{"compound": "lone Ti ad-atom on Mo(211)", "method": "transition-state theory on PBEsol with r²SCAN+rVV10's prefactor", "remark": "the same calculation in r2SCAN+rVV10 missed its lab check on barriers", "hopping rate per path in the easiest direction at 25 °C [s⁻¹]": 260000, "hopping rate per path in the easiest direction at 100 °C [s⁻¹]": 6.9e+06, "hopping rate per path in the easiest direction at 250 °C [s⁻¹]": 2.8e+08, "hopping rate per path in the easiest direction at 400 °C [s⁻¹]": 2.2e+09}
{"compound": "iridium interstitial in amorphous La2O3", "system": "q = -1 e, Fermi level in mid-gap, arithmetic mean over the global-minimum sites of the cells", "method": "DD-PBE0 on r²SCAN geometries", "remark": "not checked against measurements; a learned potential made the glass; charge or spin leaves the guest in some cells; an electronic state is unsure; the glass settled further in some cells", "solution energy relative to a free iridium atom [eV]": -3.51}
{"compound": "Ni in place of one Mo atom 1.7 Å below the Si-terminated hexagonal MoSi2(10-11) surface", "method": "BEEF-vdW on rescaled rev-vdW-DF2 geometries", "remark": "the same calculation in rev-vdW-DF2 missed its lab check on pure metals", "E_sub (Ni replacing Mo, vs. solid Mo and FM solid Ni) [eV]": 0.99, "segregation energy relative to the equivalent site 4.6 Å below the surface (negative if this site is favored) [eV]": -0.68}
{"compound": "O vacancy plus N close to the interface between amorphous Al2O3 and β-phase Ga2O3(-201)", "system": "at a depth of 0.7 Å in amorphous Al2O3 from interface 2", "method": "HSE06", "remark": "one site in one model", "total spin magnetization in charge state 0 [Bohr magnetons]": 1, "d(N–Al), shortest bond of the N atom, q = 0 [Å]": 1.968, "IAO charge on the nitrogen atom (q = 0) [e]": -0.73, "maximum Hirshfeld spin moment on a single atom (N), charge state 0 [Bohr magnetons]": 0.61}
{"compound": "non-crystalline In-Zn oxide of metal composition In:Zn = 1:3", "system": "O atom (bonded to 1 In and 2 Zn; 3.61 Å from the defect) at interstitial H (charge -1; as H on metal; nearest metals In at 1.8 Å, Zn at 2.5 Å, Zn at 2.6 Å, Zn at 2.7 Å and Zn at 3.2 Å)", "method": "HSE06 on r²SCAN geometries", "remark": "such values missed their lab check; a learned potential made the glass; usually not the lowest form at this charge", "C_Q(¹⁷O) [MHz]": 4.67}
{"compound": "hydroxylated monoclinic HfO2(-111), with 2.3 terminal OH, 2.3 bridging OH and 2.3 H2O per nm²", "system": "F atom (no bond to the surface; accepting an H bond from O) of reacted NF3 (split into FNO (with O from the slab, with no bond to the surface) and 2 × F (on Hf)), coverage 0.76 per nm²", "method": "PBEsol ΔSCF on r²SCAN+rVV10 geometries", "remark": "its lab check passed, but had no case like this; other products may be lower; less sure, as electrons probably drifted into a level that the hole pulls down; a charge-transfer final state, so the main line may lie higher", "F 1s binding energy (referenced to the vacuum level of the adsorbate-free surface, calibrated to one measured line) [eV]": 688.70}
{"compound": "hydroxylated α-Al2O3 substrate, (0001) face, bridging OH site density 15.3 nm⁻²", "system": "reaction O-AlMe(OiPr)* + O3 → O-Al(OiPr)(CH2-OOOH)* (oxidant's insertion; following O-H* + AlMe2(OiPr) → O-AlMe(OiPr)* + CH4; the grafted Al is bonded to one O and one OH of the surface), surface supercell of 1.37 nm²", "method": "r²SCAN+rVV10", "remark": "not checked against measurements; an electron probably moves on adsorption; its electronic state is in doubt; the surface has already gained unpaired spins", "E_ads before reaction (negative = bound) [eV]": -1.22}
{"compound": "non-crystalline Ga-Zn oxide of metal composition Ga:Zn = 1:1", "system": "O atom (bonded to 2 Ga and 1 Zn; 3.42 Å from the defect) at interstitial H (charge -1; as H on metal; nearest metals Ga at 1.5 Å, Zn at 2.8 Å, Zn at 2.9 Å, Ga at 3.1 Å and Ga at 3.2 Å)", "method": "LAK on r²SCAN geometries", "remark": "such values missed their lab check; a learned potential made the glass; usually not the lowest form at this charge", "C_Q(¹⁷O) [MHz]": 5.79}
{"compound": "fourth transition state in the aqueous cleavage of the Si-P bond of SiF3-PH2 (a cluster model of phosphorus-doped silicon) by HF", "system": "3 further explicit waters, etchant at 1 mol/L, associative path; at this point: Si-P breaks and H transfer", "method": "ωB97M-V/SMD//B3LYP-D4", "Si-P Wiberg bond order (bond to the leaving group)": 0.22, "IAO charge on the central Si atom [e]": 1.98, "IAO atomic charge on the departing P atom [e]": 0.13}
{"compound": "a-In–Ga–Zn–O with cation ratio In:Ga:Zn = 1:3:2", "system": "O atom (bonded to 2 Ga and 1 Zn; 3.41 Å from the defect) at an O vacancy with one H 3.9 Å away (charge -1; as H on metal; the missing O was bonded to 2 Ga and 1 Zn; the metals nearest to the vacant site are Zn at 1.2 Å, Ga at 1.8 Å, Ga at 2.2 Å, Zn at 3.1 Å and Zn at 3.6 Å)", "method": "LAK on r²SCAN geometries", "remark": "such values missed their lab check; a learned potential made the glass; metals trap two of the electrons, and in HSE06 such forms are almost never as stable as charge +1; includes a lasting rearrangement of the glass", "C_Q(¹⁷O) [MHz]": 4.62}
{"compound": "Si0.5Ge0.5(100)-(2×1):Cl with one Cl per dimer atom", "system": "C atom (in C2H5; bonded to 2 H and C, and to Ge of the surface) of reacted GaEt3 (split into C4H10ClGa (with Cl from the slab, on Cl) and C2H5 (on Ge)), surface concentration Γ = 0.82 nm⁻²", "method": "r²SCAN ΔSCF on r²SCAN+rVV10 geometries", "remark": "its lab check passed, but had no case like this; one random arrangement of the alloy; other products may be lower", "C 1s binding energy (referenced to the vacuum level of the adsorbate-free surface, calibrated to one measured line) [eV]": 289.46}
{"compound": "amorphous In-Ga oxide (In:Ga = 2:1)", "system": "O atom (neighbours Ga at 1.84 Å (which has 4 O), Ga at 2.05 Å (5 O), In at 2.21 Å (6 O), In at 2.43 Å (6 O); 2.68 Å from the defect) at an O vacancy (charge 0; the missing O was bonded to 1 In and 2 Ga; nearest metals Ga at 1.5 Å, In at 2.1 Å, Ga at 2.1 Å, In at 3.0 Å and In at 3.5 Å)", "method": "HSE06 ΔSCF on r²SCAN geometries", "remark": "not checked against measurements; a learned potential made the glass", "EB(O 1s) − ⟨EB(O 1s, defect-free film)⟩ [eV]": 0.67}
{"compound": "anatase TiO2(001) hydroxylated to 4.7 terminal OH groups/nm²", "system": "C atom (bonded to H and 2 C; one of 3 alike) of intact adsorbed pyridine, surface concentration Γ = 0.78 nm⁻²", "method": "HSE06 ΔSCF on r²SCAN+rVV10 geometries", "remark": "the real surface's full reconstruction is left out", "C 1s binding energy (referenced to the vacuum level of the adsorbate-free surface, calibrated to one measured line) [eV]": 290.72}
{"compound": "the reaction RuCl4* → RuCl3* + Cl* on Ru/Si-terminated CsCl-type RuSi(110) precovered with 12.3 H per nm²", "system": "0.97 nm² cell", "method": "harmonic transition-state theory on r²SCAN+rVV10//rev-vdW-DF2", "remark": "the same calculation in rev-vdW-DF2 missed its lab check on clean surfaces' barriers; the saddle has no imaginary mode on a rigid slab; the layer rearranges into a higher form than its reference, and a lower one may exist; may be too fast, as any rise to the separated fragments isn't counted; may be bound too weakly, as this method favours another spin", "log10 of the reactive uptake coefficient at 300 °C, excluding site blocking by the layer": 0.0}
{"compound": "F-modified Cl-Si(111) (originally one Cl on each top Si, 0.9 F/nm² in place of Cl)", "system": "recoil ejection of F from the surface, 1.15 nm² slab at 0 K, F launched along the outward normal from 0.46 Å below the top atom, 1 bond to substrate Si", "method": "HSE06 on r²SCAN geometries", "remark": "the same calculation in r2SCAN missed its lab check on differences between elements' cohesive energies", "frozen-geometry removal energy E_rem of neutral F [eV]": 5.60}
{"compound": "a-In–Ga–Zn–O with cation ratio In:Ga:Zn = 5:1:3", "system": "O atom (bonded to 2 In and 2 Zn; 2.80 Å from the defect) at an O vacancy (charge +2; the missing O was bonded to 2 In and 2 Zn; nearest metals In at 2.1 Å, Zn at 2.4 Å, In at 2.6 Å, Zn at 2.8 Å and Zn at 2.8 Å)", "method": "HSE06 on r²SCAN geometries", "remark": "such values missed their lab check; a learned potential made the glass; includes a lasting rearrangement of the glass", "C_Q(¹⁷O) [MHz]": 2.35}
{"compound": "non-crystalline In-Zn oxide of metal composition In:Zn = 1:2", "system": "O atom (bonded to 3 In; 3.70 Å from the defect) at an O vacancy (charge 0; the missing O was bonded to 2 In and 2 Zn; nearest metals In at 1.8 Å, Zn at 1.8 Å, Zn at 2.5 Å, In at 2.7 Å and Zn at 3.1 Å)", "method": "r2SCAN", "remark": "such values missed their lab check; a learned potential made the glass", "C_Q(¹⁷O) [MHz]": 3.64, "asymmetry parameter η of the electric field gradient tensor": 0.74}
{"compound": "polar orthorhombic (Pca21) ZrO2 with Ga on 12.5% of the cation sites and compensating vacancies on 3.12% of the O sites", "system": "clamped to the polar phase's (001) plane at 0% biaxial strain, in its own lowest orientation, one quasi-random Zr28Ga4O62 cell", "method": "r²SCAN+rVV10", "remark": "the best-oriented polar phase is strongly distorted", "volume/cation [Å^3]": 33.68, "mean in-plane stress (tensile positive) [GPa]": 0.0}
{"compound": "In-doped antipolar orthorhombic Pbca ZrO2 with 6.25% In on the cation sites and 1.56% charge-compensating O vacancies on the O sites", "system": "epitaxial constraint: polar phase (001), biaxial strain -2%, orientation of lowest energy for this phase, 1 SQS, Zr30In2O63", "method": "r2SCAN", "remark": "not checked against measurements", "smallest pseudocubic lattice constant [Å]": 4.978, "intermediate pseudocubic lattice constant [Å]": 5.180, "longest pseudocubic lattice parameter [Å]": 5.280}
{"compound": "reaction Rh(Cp)* + O* → Rh(cyclo[CCHCHCHCH])* + OH* on Rh(100)", "method": "rev-vdW-DF2", "remark": "this method missed its lab check", "transition-state energy relative to the separately adsorbed reactants [eV]": 1.40}
{"compound": "alpha-quartz GeO2", "system": "yttrium substituting for germanium, spin magnetic moments of 1 and 2 μB in charge states +2 and +1, respectively", "method": "r2SCAN", "remark": "it has rearranged away from the named sites; the same atoms are lower as another defect; the spin is unsure; may be a broken-symmetry spin state; one charge would lose its carrier to a band; this method missed its lab check", "E(+2/+1) - E_VBM [eV]": -0.27, "E_CBM - E(+2/+1) [eV]": 4.48}
{"compound": "Pt_6 cluster on 1L-MoTe2", "system": "before reaction with the surface", "method": "HSE06+D3(BJ)//r²SCAN+rVV10", "remark": "the same calculation in r2SCAN+rVV10 missed its lab check; rests on an intact structure that is metastable against reacting with the surface; the program warned about an electronic state; the flat form isn't level", "heaped or upright form energy, taken relative to the flat-lying form [eV]": -0.25}
{"compound": "cleavage of the Si–Si bond in the Si cluster model Si(SiH3)F2-SiH3 by aqueous HF2⁻", "system": "associative pathway, 4 additional explicit waters, etchant concentration 1 mol/L", "method": "ωB97M-V/SMD//B3LYP-D4", "remark": "this method missed its lab check", "2-H-transfer TS4 electronic energy relative to the reactant asymptote [kJ/mol]": -33.3, "E_elec(PC) rel. to isolated reactants [kJ/mol]": -196.1}
{"compound": "reaction Al(CH3CH(CH2)CH3)2(iPr-amd)* → Al(CH3CH(CH2)CH3)(iPr-amd)* + CH3CH(CH2)CH3* on Al/Cu-terminated η2-CuAl(001) (axes b < c < a)", "system": "iPr-amd: N,N'-diisopropylacetamidinate", "method": "harmonic transition-state theory on rev-vdW-DF2", "remark": "this method missed its lab check on barriers", "log10 k_fwd (s⁻¹) at 200 °C": 10.8, "log10 k_fwd (s⁻¹) at 300 °C": 11.4, "log10 k_fwd (s⁻¹) at 400 °C": 11.7, "300 °C reverse rate constant per site at unit coverages, log10(k/s⁻¹)": 1.0, "log10 of the reactive uptake coefficient per gas-surface collision at T = 300 °C": 0.0}